First-principles data

According to GGA-PBE, B2 AgMg (Pm-3m) (on the lattice of AgCd) has a mean NN distance of 2.938 Å and a ⟨d⟩ from the Mg site to its 8 NNs of 2.938 Å.
According to PBE+D3, tetragonal AgCuAu2 (P4/mmm) (on the lattice of AgCuZn2) has an electronic DOS in a window of about ±0.2 eV centered on the Fermi energy of 0.264 states/eV per atom and an average band velocity magnitude at E_F of 12.04 10⁵ m/s.
At the PET-OMat-S (machine-learned potential) level, monoclinic LiAgMgTe2 (C2/m) shows a wavenumber of the lowest-lying optical phonon at the Brillouin zone centre (negative if imaginary) of -39.12 cm^-1.
At the GGA-PBE level, berlinite (AlPO4) (P3121) (at 15 GPa) shows a reciprocal of the direction-averaged inverse hole effective mass of 3.216 m_0.